First-principles data

CrMnFeGa (F-43m), neutral antisite Cr on the Mn sublattice (CrMn), 32-atom supercell, elemental reference states; r2SCAN (remark: doubtful: the cells may be in different spin or electronic states, so their differences needn't come from the stated change); energy of formation: -0.96 eV
Mg8YAg4 (C2/m); HSE06; DOS near E_F (about ±0.4 eV): 0.423 states/eV per atom
In3Au (Fm-3m); RPA@r2SCAN (remark: doubtful: the cell and its end members may not have kept one structure); enthalpy of mixing ΔH_mix with respect to pure Im-3m gold and Im-3m indium: -9.612 meV atom⁻¹
HfSc8Ge3N3 (Cm), large pair separation; r2SCAN; DOS near E_F (about ±0.4 eV): 0.586 states/eV per atom